With r²SCAN, we obtain for orthorhombic Cu₂Co₂In₃Sn (Pmm2) a DOS near EF (about ±0.2 eV) of 0.479 states/eV per atom, a spin polarisation near the Fermi level of -26.28 % and a maximum spin magnetic moment on a single atom of 1.519 μ_B.
With rVV10, we obtain for cubic Fe₂MnPt (Fm3̄m) a DOS near EF (about ±0.2 eV) of 1.145 states/eV per atom, a mean Fermi speed of 2.404 10⁵ m/s, a spin polarisation near the Fermi level of -7.04 % and a maximum spin magnetic moment on a single atom of 2.885 μ_B.
Calculations on cubic AuSnSb (F4̄3m) with vdW-DF-cx (remark: doubtful) yield a DOS near EF (about ±0.2 eV) of 0.323 states/eV per atom.
Calculations on tetragonal Zr₃B₂ (P4/mbm) with HSE yield a DOS near EF (about ±0.2 eV) of 0.798 states/eV per atom, a GH of 81.38 GPa, a modulus of elasticity (Hill average) of 207.6 GPa, an elastic stiffness coefficient c11 of 264.0 GPa, an elastic stiffness coefficient c12 of 103.3 GPa and an elastic stiffness coefficient c13 of 107.1 GPa.
With WC, we obtain for tetragonal Rh₄Ir₂In₂BC (I4/mmm) (in the Rh₄Ni₂In₂BC lattice) a DOS near EF (about ±0.2 eV) of 0.479 states/eV per atom.
Calculations on rhombohedral MgAgPt₃Si (R3m) with v2-sregTM yield a DOS near EF (about ±0.2 eV) of 0.296 states/eV per atom.
With optPBE-vdW, we obtain for Sb5Se2 (I4/mmm) (remark: doubtful) a DOS near EF (about ±0.2 eV) of 0.553 states/eV per atom.
With N12, we obtain for PdCoO₂ delafossite a DOS near EF (about ±0.2 eV) of 0.194 states/eV per atom and a mean Fermi speed of 4.407 10⁵ m/s.
With HSE, we obtain for trigonal In₄NPAs₂ (P3m1) (pressure: 4 GPa) a DOS near EF (about ±0.2 eV) of 0.046 states/eV per atom.
With v2-sregTM, we obtain for tetragonal Ru₂NiGe₂ (I4mm) (remark: doubtful: the average over energy may be far from the value at the Fermi level itself, and can even change the other way) a DOS near EF (about ±0.2 eV) of 0.876 states/eV per atom.
With HSE, we obtain for tetragonal CoPd₄Ni₂Cu (P4mm) a DOS near EF (about ±0.2 eV) of 0.402 states/eV per atom, a spin polarisation near the Fermi level of -50.85 % and a maximum spin magnetic moment on a single atom of 2.428 μ_B.
With HSE, we obtain for monoclinic Ag₂NiCu₂Al₅ (Cm) a DOS near EF (about ±0.2 eV) of 0.191 states/eV per atom.
With rVV10, we obtain for ScBi2Se4 (R-3m) a DOS near EF (about ±0.2 eV) of 0.458 states/eV per atom, an elastic stiffness coefficient c11 of 72.01 GPa, an elastic stiffness coefficient c12 of 26.85 GPa, an elastic stiffness coefficient c13 of 29.51 GPa, an elastic stiffness coefficient c33 of 74.34 GPa and an elastic stiffness coefficient c44 of 2.47 GPa.
With HSE, we obtain for Ti4TaC5 (I4/m) (at 5 GPa) a DOS near EF (about ±0.2 eV) of 0.152 states/eV per atom.
Calculations on monoclinic Cu₂MnF₆ (C2/m) with r²SCAN yield a DOS near EF (about ±0.2 eV) of 0.432 states/eV per atom, a spin polarisation near the Fermi level of 100 % and a maximum spin magnetic moment on a single atom of 3.536 μ_B.
Calculations on rhombohedral Ga₂NAs (R3m) (+1.6% biaxial strain parallel to (0001)) with PBEsol+SOC yield a DOS near EF (about ±0.2 eV) of 0.115 states/eV per atom.